First-principles data

With PBEsol on rescaled r²SCAN geometries, we obtain for a free-standing 1.19 nm thick (10-10) film of Re (space group P63/mmc) (10 atomic layers, both faces Re-terminated and cut 0.80 Å above the next layer, 300 K, current along [1-210]) (remark: not checked against measurements) a width-normalized ballistic conductance at ΔE<sub>F</sub> = -0.2 eV of 18.9 G₀/nm, a width-normalized ballistic conductance at ΔE<sub>F</sub> = -0.1 eV of 19.1 G₀/nm, a width-normalized ballistic conductance at ΔE<sub>F</sub> = +0.1 eV of 17.0 G₀/nm and a width-normalized ballistic conductance at ΔE<sub>F</sub> = +0.2 eV of 17.4 G₀/nm.
With LAK + Landauer transport, we obtain for Σ5 (310)[001] symmetric tilt grain boundary of Cu3Au-type Al<sub>3</sub>Sc with substitutional Ni on Sc sites (1.89 at/nm² of solute) (remark: the same calculation in r2SCAN missed its lab check on pure metals' clean boundaries; may not be converged) a Δγ<sub>GB</sub> (specific resistance change from the clean GB) of 0.42 fΩ m², an ASR (area-specific resistance) of 2.23 fΩ m², a mean electron reflection probability of 56.3 % and an area-normalised Landauer conductance, G/A of 0.2520 ×10¹⁵ S/m².
With r2SCAN, we obtain for a Zn atom (bonded to 4 O; 3.35 Å from the defect) at interstitial H (charge +1; as a hydroxyl; nearest metals Ga at 2.4 Å, In at 2.6 Å, Zn at 2.9 Å, In at 3.1 Å and In at 3.2 Å) in amorphous In-Ga-Zn oxide (In:Ga:Zn = 5:1:6) (remark: not checked against measurements; a learned potential made the glass; without the cell's charged background, about 0.2 eV higher per unit of positive charge; with the core hole its sign may differ) an initial-state Zn 1s core-level binding energy shift relative to the Zn average in the defect-free film of -0.10 eV and a Zn 1s binding energy shift without final-state effects, relative to the same atom in the absence of the defect of -0.20 eV.
With PBE0-D3(BJ)/SMD//B3LYP-D4, we obtain for Al–N bond scission in Al(OH)<sub>2</sub>(H<sub>2</sub>O)-NH<sub>2</sub>, a molecular model of AlN, via acidic hydrolysis with H<sub>3</sub>O⁺ in water (hydrolysis reaction, 3 additional explicit waters, etchant concentration 1 mol/L) (remark: this method missed its lab check; the metal has fewer neighbors than in many solids, so may react far more easily than its film; the metal may hold too few waters; ωB97M-V's barriers on metals are below measured ones) a Gibbs free energy barrier at 25 °C (largest rise from the reactants or any preceding minimum) of 37.1 kJ/mol and a base-10 logarithm of the per-bond Eyring rate in s⁻¹ at 25 °C and an etchant concentration of 1 mol L⁻¹ of 6.3.
With r2SCAN, we obtain for cleavage on the (100) plane of CdSe (space group F-43m) (cut between atomic planes 1.53 Å apart, with Se outermost on one side and Cd on the other) a surface broken bond density D<sub>b</sub> of 10.6 per nm² and a longitudinal modulus along the plane normal of 63 GPa.
With r2SCAN, we obtain for an In atom (bonded to 5 O; 3.45 Å from the defect) at an O vacancy (charge 0; the missing O was bonded to 2 In and 2 Ga; nearest metals In at 1.8 Å, Ga at 2.1 Å, Ga at 2.1 Å, In at 2.6 Å and Ga at 3.3 Å) in In-Ga-O in the amorphous phase (In:Ga at. ratio 1:2) (remark: not checked against measurements; a learned potential made the glass; with the core hole its sign may differ) an initial-state In 1s core-level binding energy shift relative to the In average in the defect-free film of 0.51 eV and an In 1s binding energy shift without final-state effects, relative to the same atom in the absence of the defect of 0.50 eV.
With r²SCAN with HSE06 band edges, we obtain for Er on Te's site in α-TeO2 (space group P41212) (remark: the host's gap may be too narrow; the carriers probably lie mostly on the host's atoms; this method missed its lab check; 4f levels left out) a (2+/+) charge transition level above the VBM of 0.85 eV, a (2+/+) charge transition level below the CBM of 3.31 eV, a (+/-) charge transition level above the VBM of 0.98 eV and a (+/-) charge transition level below the CBM of 3.19 eV.
Calculations on a lattice As atom given an initial recoil energy in AlAs (space group F-43m) (single 29.7 eV recoil along [-0.2 -1 -0.57] in a 144-atom cell at 0 K, 4-fold Al coordination, launched 29° from the vector to a bonded neighbour, initial line of flight passing 1.2 Å from the Al atom 2.1 Å ahead) with r²SCAN molecular dynamics yield a t(E<sub>pot</sub>,max) of 155.3 fs, a PKA displacement at the potential energy maximum of 4.75 angstrom, a closest approach between any two aluminum atoms in the cell of 2.31 angstrom, a minimum Al–As pair separation r<sub>min</sub> attained in the simulation box of 1.77 angstrom and a closest approach between any two arsenic atoms in the cell of 1.92 angstrom.
With r2SCAN, we obtain for an O atom (bonded to 3 In and 1 Zn; 3.37 Å from the defect) at an O vacancy holding one H (charge +1; as H on metal; the missing O was bonded to 1 In, 1 Ga and 2 Zn; nearest metals Ga at 1.9 Å, Zn at 2.3 Å, In at 2.5 Å, Zn at 2.6 Å and Ga at 3.2 Å) in amorphous In-Ga-Zn oxide (In:Ga:Zn = 3:2:1) (remark: such values missed their lab check; a learned potential made the glass; includes a lasting rearrangement of the glass) a ¹⁷O QCC (C_Q) of -2.39 MHz and an asymmetry parameter η of the electric field gradient tensor of 0.87.
With HSE06, we obtain for C<sub>O</sub> in hexagonal La<sub>2</sub>O<sub>3</sub> (M<sub>tot</sub> = 0 μ_B at q = +6, M<sub>tot</sub> = 1 μ_B at q = +5, metastable state at q = +6) (remark: one charge is never the lowest (negative U); an unsure charge correction; such energies were too low in their lab check) a vertical PL energy, conduction band electron captured by the defect at q = +6 of 0.79 eV and a vertical photoionization energy for electron emission from charge state +5 of 4.54 eV.
Calculations on tetragonal P42/nmc ZrO<sub>2</sub> with Sc and Mo substituting 6.25% and 3.12% of the cations, respectively (relaxed lattice parameters and positions (zero stress), one Zr<sub>29</sub>Sc<sub>2</sub>MoO<sub>64</sub> SQS, no configurational averaging) with r²SCAN+rVV10 (remark: this method missed its lab check) yield an E − E_Pca2_1 of 14.6 meV per formula unit.
With r2SCAN, we obtain for an O atom (bonded to 4 In at 2.10 to 2.26 Å) in In-Zn-O in the amorphous phase (In:Zn at. ratio 2:1) (sample 3, generated by quenching, no defect introduced) (remark: such values missed their lab check; a learned potential made the glass) a ¹⁷O QCC (C_Q) of -1.69 MHz and an asymmetry parameter η of the electric field gradient tensor of 0.53.
Calculations on the SiCl<sub>3</sub>CH<sub>3</sub>* fragmentation step giving CH<sub>3</sub>* + SiCl<sub>3</sub>* on a CoSi<sub>2</sub>(110) slab with an Co/Si mixed termination with RPBE//rev-vdW-DF2 (remark: a lower path, on which other bonds change too, may exist; the reactant is unbound in this method, so this means little) yield an activation energy (E<sub>a</sub>) relative to the adsorbed reactant state of 2.11 eV.
With r²SCAN molecular dynamics, we obtain for the recoil ejection of Cl from the surface of clean Ge(100)-p(2×2) buckled-dimer surface after addition of 12.5 Cl atoms per nm² (individual trajectory of chlorine recoiling perpendicularly outward from the very top of the slab, initial kinetic energy 4.793 eV, 1 Cl–Ge bond to the surface, 0 K, 1.28 nm² cell) a normal component of the Cl kinetic energy after 10.25 fs of 4.13 eV, a normal component of the Cl kinetic energy after 22.34 fs of 2.98 eV, a normal component of the Cl kinetic energy after 36.59 fs of 1.98 eV, a normal component of the Cl kinetic energy after 53.71 fs of 1.27 eV, a normal component of the Cl kinetic energy after 73.73 fs of 0.89 eV and a normal component of the Cl kinetic energy after 100.05 fs of 0.69 eV.
Calculations on CH<sub>3</sub>CH<sub>2</sub>OH* → CH<sub>3</sub>CH<sub>2</sub>O* + H* on Rh(111) already carrying 3.0 × 10¹⁴ PF<sub>3</sub>/cm² (1.01 nm² of surface per periodic cell) with rev-vdW-DF2 (remark: this method missed its lab check on clean surfaces' barriers; any barrier to entering the layer is left out) yield an energy of the activated complex relative to the reactant in the gas phase of -0.03 eV.
Calculations on the etch step (*Si)3Si(OH) + HF(g) + HF(g) → (*Si)3SiF + HF(g) + H2O(g) (HF replacing OH, with a second HF as the proton's relay) on OH-terminated Si(111) (one OH per top-layer Si) (computational cell spanning 1.15 nm² in the surface plane) with rev-vdW-DF2//r²SCAN+rVV10 (remark: not checked against measurements) yield a ΔE<sub>ads</sub> of the co-adsorbed reactant pair (negative if favorable) of -1.61 eV, a net energy change from isolated reactants to isolated products of -0.28 eV, a final-state energy relative to the separated reactants (products still adsorbed) of -1.63 eV and an E(both gaseous products desorbed) − E(both adsorbed) of 1.34 eV.